r2SCAN meta-GGA predicts that a (332) slab of Hf₄Ga₃ (space group #220) has a surface energy of 2.04 J/m2.
r2SCAN meta-GGA predicts that the (103) surface of Pt3Ga2Si4 (space group I4/mmm) has a surface energy of 1.00 J/m2.
r2SCAN meta-GGA predicts that a (001) slab of Ti₂ZnBi (space group #123) has a surface energy of 0.35 J/m2.
r2SCAN meta-GGA predicts that the (112) surface of TiMo2B4 (space group Immm) has a surface energy of 2.65 J/m2.
r2SCAN+rVV10 predicts that a (011̄) slab of Rb₂Bi₆O₃S₆Cl₂ (space group #2) has a surface energy of 0.41 J/m2.
r2SCAN meta-GGA predicts that a (311) slab of Hf₃TaOs₂N (space group #227) has a surface energy of 2.87 J/m2.
r2SCAN+rVV10 predicts that a (100) slab of Ir₂As (space group #225) has a surface energy of 1.71 J/m2.
DFT (PBEsol) gives the (10-10) surface of YNi2Zn3 (space group P6/mmm) (no spin) a surface energy of 1.53 J/m2.
r2SCAN meta-GGA gives a (104̄) slab of Sc₂TiO₅ (space group #14) a surface energy of 1.06 J/m2.
r2SCAN meta-GGA gives a (100) slab of Rh₄AuSb₁₂ (space group #204) a surface energy of 0.70 J/m2.
r2SCAN meta-GGA predicts that the (10-11) surface of Mn2Co12Ir12B (space group P3) has a surface energy of 2.35 J/m2.
r2SCAN+U+rVV10 predicts that a (111) slab of NaCrF₆ (space group #62) has a surface energy of 0.27 J/m2.